With DFT-PBEsol, we obtain for Ag3CuBr8 (R-3m) (at 2 GPa) a reflectance at 589 nm of 29.20 %, a refractive index at 589 nm of 1.270, an extinction coefficient at 589 nm of 1.422, a refractive index at 193 nm of 2.345 and an extinction coefficient at 193 nm of 1.088.